Calculated properties

crystal, space group, system, functional, remark, result
Si, -, "Cl_i migration, q=+1", RPA+ on HSE06's orbitals, "The program warned of excitonic_instability at the lowest form or on the highest hop, so an electronic state may not be the lowest; At the highest saddle the closed shell isn't the lowest electronic state; HSE06's gap at that k-point is only 0.25 eV in one structure, and the RPA is unsure at small gaps; The program warned of excitonic_instability; not checked against measurements", E_m (3D) 2.24 eV
Cu2FeSnSe4, I-42m, "(101) surface, terminated by a half layer of Sn over Se, from the bulk band edges", r²SCAN, -, CBM depth below vacuum 5.0 eV
4H-SiC, P63mc, Mg on Si's site next to interstitial C, HSE06, Mg_Si–C_i can rearrange into a lower defect, spin magnetic moment in the +1 charge state 1 Bohr magnetons; spin magnetic moment in the 0 charge state 0 Bohr magnetons; spin magnetic moment in the -1 charge state 1 Bohr magnetons; spin magnetic moment in the -2 charge state 0 Bohr magnetons
Cu2Zn0.5Co0.5GeS4, I-42m, random-alloy phase, r²SCAN, -, volume 18 Å^3/atom
D88 V5Si3, -, "(0001) surface, terminated by a half layer of V over V3Si3", r²SCAN, -, atom-projected moment m of the V atoms closest to the surface 1.55 Bohr magnetons
Cu2Al2Te3S, C2, "(001) surface, ending in Te over Al and, on the other side, ending in Cu over Te", r2SCAN+rVV10, -, average surface formation energy 0.57 J/m^2; depth of empty surface states below the conduction band minimum 0.18 eV; mean surface stress (f_xx + f_yy)/2 (tension positive) 0.2 N/m
α-Al2O3, R-3c, Cl–Y complex (Cl_O–Y_Al), r²SCAN, -, (1+/2+) CTL above the VBM -0.31 eV
polar orthorhombic HfO2, -, "As_i migration, q=+5", r²SCAN, -, "energy barrier for migration along [0 0 1] 2.45 eV; upper-bound migration energy E_m parallel to the (0 1 0) plane 2.96 eV; E_m (3D, upper bound) 3.50 eV"
C12H12BIN8Pb, P-1, -, r2SCAN+rVV10, -, theoretical band gap energy E_g of the free-standing monolayer 4.16 eV; theoretical minimum direct band gap of the monolayer 4.18 eV; theoretical energy gap of an isolated layer including spin–orbit effects 3.67 eV
SnV3O9, Cc, -, r2SCAN+U, -, energy above hull (E_hull) 38 meV per atom; density 3.28 g/cm^3; spin-orbit-corrected formation energy per atom -2.220 eV per atom
phase II CsNO3, -, "(10-10) surface, terminated by O over O and O, from the bulk band edges", HSE06, -, ionization energy 7.2 eV
Li8N2Te, I41md, N on the Te site, r2SCAN with HSE06 band edges, -, (0/1+) CTL above the VBM 0.50 eV; donor ionization energy (0/1+) 2.89 eV; acceptor ionization energy (1-/0) 0.79 eV; (1-/0) CTL below the CBM 2.60 eV